First-principles data

Calculations on CdHgGe2P3As (No. 1) with DFT-r2SCAN yield a conduction-band effective mass of 0.05 m_e.